DFT results

crystal, space group, case, theory, calculated largest gap near E_F [eV], calculated electronic gap between occupied and empty levels [eV]
RbAuS2O8, P-1, "neutral O vacancy (site 1 of 4), 36-atom cell", DD-RSH-CAM, 5.776, 5.776